crystal	space group	case	method	remark	result
α-quartz silicon dioxide	-	(Zr_Si + V_Si) complex	DFT (r2SCAN)	Zr_Si–v_Si(-2) can rearrange into a lower defect; Zr_Si–v_Si(-2) may not be converged; Zr_Si–v_Si can rearrange into a lower defect	metastable E(-2/-3) - E_VBM 5.00 eV
hafnia	No. 29	W_Hf	PBE0	-	metastable E(-1/-2) - E_VBM 5.64 eV; metastable E(-2/-3) - E_VBM 5.50 eV